Calculated properties

HSE06 band edges on the r2SCAN+rVV10 line-up run on shorted FeCAP made of (001)-oriented Pca21 Hf0.5Zr0.5O2 and (100)-oriented, oxygen-terminated IrO2 electrodes, 8 cation planes thick, ordered alloy, rutile IrO2 strained to fit the film, abrupt single-domain model, polarization counted from cubic fluorite, with 1/2 O added and 1/2 H added for each outermost cation at its top interface, polarized away from the top interface (remark: this method missed its lab check) finished: electron barrier (interface that the polarization points away from) = 4.25 eV, electron barrier (interface that the polarization points toward) = 2.07 eV, hole barrier (interface that the polarization points away from) = 1.53 eV, hole barrier (interface that the polarization points toward) = 3.71 eV
DFT (PBEsol) run on ZnO with dual cation substitution by Na (4.17%) and In (4.17%) in the layered-hexagonal (h-BN-type) phase, layers held planar, zero external stress, random alloy modelled by one Zn44Na2In2O48 SQS (remark: not checked against measurements) finished: energy relative to the wurtzite phase = 100.4 meV per formula unit